Simulation summary

DD-PBE0 on HSE06 geometries run on GaN, substitutional Cr on the Ga site (CrGa), charge 0, spin 3/2, about C1 symmetry, nucleus: Ga with 4 N at 1.94 to 1.96 Å, 3.16 Å from the atom with the most spin finished: CQ(⁶⁹Ga) = 4.88 MHz, integrated spin magnetization in the atom's Voronoi volume = 0.005 electrons